With ωB97M-V//r2SCAN+rVV10, we obtain for the etch step (*Si)SiF3 + HCl(g) → *SiH + SiClF3(g) (HCl breaking the last Si-Si back bond; once the site has reacted with 2 HF) on Si(111), with one H on each top Si atom (1.15 nm² cell) (remark: not checked against measurements) a ΔE_ads before reaction (negative if bound) of -0.20 eV and an energy of reaction at the most favorable site found, from isolated reactants to desorbed products of -1.16 eV. Calculations on the etch step (*O)3SiF + CH3F(g) → (*O)2SiF2 + *OCH3 (CH3F breaking the Si-O back bond) on SiO2(101) (α-cristobalite, 4.9 F/nm²) (1.63 nm² cell) with HSE06-D3(BJ)//r2SCAN+rVV10 with a ωB97M-V cluster correction (remark: not checked against measurements) yield a ΔE_ads prior to reaction (< 0 when bound) of -0.25 eV and a reaction energy from separated reactants to product of 0.21 eV.